First-principles data

Nb2CdC (P63/mmc, no. 194) | r²SCAN | crystallographic density Dx: 8.159 g cm⁻³ | average distance from each atom to its closest neighbor: 2.399 angstrom | lattice parameter along the a axis: 3.158 angstrom | cell length c: 14.62 angstrom | average Nb-site bond length (3 nearest neighbors): 2.176 angstrom
CaSiP2O8 (C2/m, no. 12) | HSE | crystallographic density Dx: 3.216 g cm⁻³ | average distance from each atom to its closest neighbor: 1.614 angstrom | lattice parameter along the a axis: 7.698 angstrom | lattice constant b: 4.987 angstrom | cell length c: 6.948 angstrom | interaxial angle β in the conventional cell: 92.53 °
Be2Zn3CdSe4Te2 (P1, no. 1) | r²SCAN | crystallographic density Dx: 5.290 g cm⁻³ | average distance from each atom to its closest neighbor: 2.373 angstrom | lattice parameter along the a axis: 6.988 angstrom | lattice constant b: 7.019 angstrom | cell length c: 7.022 angstrom | average Be-site bond length (4 nearest neighbors): 2.341 angstrom
CaCu2 (Imma, no. 74) | r²SCAN | crystallographic density Dx: 5.088 g cm⁻³ | average distance from each atom to its closest neighbor: 2.648 angstrom | lattice parameter along the a axis: 4.297 angstrom | lattice constant b: 6.985 angstrom | cell length c: 7.272 angstrom | average Cu-site bond length (4 nearest neighbors): 2.528 angstrom
CaCdOSe (P63mc, no. 186) | r²SCAN | crystallographic density Dx: 4.893 g cm⁻³ | average distance from each atom to its closest neighbor: 2.311 angstrom | lattice parameter along the a axis: 3.935 angstrom | cell length c: 12.53 angstrom | average Ca-site bond length (3 nearest neighbors): 2.364 angstrom
CdAlPSe (R3m, no. 160) | r²SCAN | crystallographic density Dx: 4.323 g cm⁻³ | average distance from each atom to its closest neighbor: 2.441 angstrom | lattice parameter along the a axis: 4.019 angstrom | cell length c: 20.55 angstrom | average Al-site bond length (4 nearest neighbors): 2.415 angstrom
SnPtS3Te (P3m1, no. 156) | r²SCAN+D3(BJ) | crystallographic density Dx: 6.511 g cm⁻³ | average distance from each atom to its closest neighbor: 2.550 angstrom | lattice parameter along the a axis: 3.727 angstrom | cell length c: 11.40 angstrom | average Sn-site bond length (6 nearest neighbors): 2.590 angstrom
SrAl2P2 (P63/mmc, no. 194) | r²SCAN | crystallographic density Dx: 2.968 g cm⁻³ | average distance from each atom to its closest neighbor: 2.570 angstrom | lattice parameter along the a axis: 3.900 angstrom | cell length c: 17.29 angstrom | average P-site bond length (3 nearest neighbors): 2.449 angstrom